First-principles data

Task: estimate the HSE06 result for nickel replacing tin (Ni$_{\mathrm{Sn}}$) in tetragonal rutile SnO$_2$ (charge -1, spin 3/2, about D2h symmetry, nucleus: Ni with 6 O at 2.00 to 2.03 Å, part of the defect and with the most spin) (remark: transition-metal guests' couplings missed their lab check; the ground state is unsure; the orbital term is left out, and may be large).
Answer: ⁶¹Ni anisotropic hyperfine interaction constant b (A$_∥$ = a + 2b) 16.3 MHz

Q: What does DD-PBE0 on HSE06 geometries give for a pair made of interstitial nickel and substitutional tin (Ni$_{\mathrm{i}}$–Sn$_{\mathrm{Si}}$) in diamond cubic Si (charge +1, spin 1/2, about Cs symmetry, nucleus: Ni with 5 Si at 2.26 to 2.38 Å and 1 Sn at 2.52 Å, part of the defect and with the most spin) (remark: transition-metal guests' couplings missed their lab check; sensitive to the k-mesh; the orbital term is left out, and may be large)?
A: The ⁶¹Ni anisotropic hyperfine interaction constant b (A$_∥$ = a + 2b) is 16.6 MHz.